First-principles data

MgNi₄Ga₃ (space group R-3m, No. 166), external pressure of 8 GPa | GGA-PBEsol | electronic density of states near the Fermi level (within about 0.2 eV) 0.439 states/eV per atom